Task: estimate the r2SCAN+DMFT at 600 K with a fixed double counting result for YFe2BeSi (I4mm) (double counting: fixed, bands: r2scan, kelvin: 600).
Answer: magnetic-ion contribution to the states at the poorer edge of the DMFT gap (0 if there is no gap or a wide band sets it) 0.00 %